First-principles data

Calculations on the W(CO)6 adsorption complex on clean Pt(111) (undissociated, 0.94 molecules/nm²) with vdW-DF2 (remark: at best metastable, as a reacted form is lower in r2SCAN+rVV10) yield a shortest bond from adsorbate C to surface Pt of 2.00 Å.